Simulation summary

| Compound | Space group | Case | Method | 50% thermal conductivity accumulation frequency [cm⁻¹] | 90% thermal conductivity accumulation frequency [cm⁻¹] |
|---|---|---|---|---|---|
| FeBa₁₂Si₃S₂₀ | Pm | at 300 kelvin | r²SCAN+rVV10 | 32 | 54 |